Computed values

K$_{2}$NaIrH$_{6}$ (potassium sodium iridium hydride) (Fm-3m)
functional: WC
effective mass of electrons: 0.47 m0

InPSSe$_{3}$ (P1)
functional: DFT (r2SCAN)
effective mass of electrons: 0.89 m0

CaCd$_{2}$Zn$_{2}$S$_{5}$ (calcium cadmium zinc sulfide) (R3m)
functional: DFT (PBEsol)
effective mass of electrons: 0.16 m0

BaSr3Sn4O12 (P4/mmm)
functional: MVS
effective mass of electrons: 0.24 m0

LiHTe (Ama2)
functional: optPBE-vdW
remark: doubtful
effective mass of electrons: 0.57 m0

K$_{3}$Ag$_{2}$AuCl$_{6}$ (potassium silver gold chloride) (C2/m)
functional: DFT (r2SCAN)
effective mass of electrons: 0.66 m0

ScGaAlN$_{3}$ (scandium gallium aluminum nitride) (P3m1)
functional: DFT (LDA)
effective mass of electrons: 0.46 m0

BaCaMo2O8 (I-4)
functional: DFT (r2SCAN)
remark: doubtful
effective mass of electrons: 2.40 m0

LiZn$_{2}$GaO$_{4}$ (lithium zinc gallium oxide) (I-42m)
functional: HISS
effective mass of electrons: 0.35 m0

Mg$_{3}$ZnSi$_{2}$O$_{8}$ (P-3m1)
functional: r2SCAN+rVV10
effective mass of electrons: 0.41 m0

Cs$_{2}$TaOBr$_{4}$Cl (I4mm)
functional: DFT (LDA)
effective mass of electrons: 0.82 m0

BaMg$_{2}$P$_{2}$O$_{8}$ (P-3)
functional: r2SCAN+D4
effective mass of electrons: 0.53 m0

ScInN2 (P4/nmm)
functional: DFT (r2SCAN)
effective mass of electrons: 0.35 m0

Na$_{2}$LiInI$_{4}$ (sodium lithium indium iodide) (I4/mmm)
functional: DFT (r2SCAN)
effective mass of electrons: 0.26 m0

TlVF$_{6}$ (thallium vanadium fluoride) (R-3m)
functional: hybrid DFT (HSE06)
effective mass of electrons: 3.33 m0

Al2In2P3Sb (Pmm2)
functional: DFT (LDA)
remark: doubtful
effective mass of electrons: 0.17 m0

Hg2Zn3S3Se2 (R3m)
functional: r2SCAN+D3(BJ)
effective mass of electrons: 0.08 m0

KRb3Br4F4 (Amm2)
functional: DFT (PBEsol)
effective mass of electrons: 1.01 m0

Na$_{2}$HgSiS$_{2}$Se$_{2}$ (C2)
functional: DFT (PBEsol)
effective mass of electrons: 0.19 m0

Hf$_{2}$NiS$_{4}$ (hafnium nickel sulfide) (Cm)
functional: r2SCAN+rVV10
remark: doubtful: the gap is so narrow that the bands may be inverted
effective mass of electrons: 0.72 m0

YNbO$_{4}$ (yttrium niobium oxide) (P2$_{1}$/c)
functional: DFT (PBEsol)
remark: doubtful
effective mass of electrons: 0.66 m0

InGa$_{4}$P$_{3}$As$_{2}$ (I-4m2)
functional: DFT (PBEsol)
effective mass of electrons: 0.06 m0

MgNbOsGa (F-43m)
functional: MN15-L
effective mass of electrons: 0.31 m0

In$_{2}$Al$_{5}$P$_{4}$As$_{3}$ (R3m)
functional: AM05
effective mass of electrons: 0.35 m0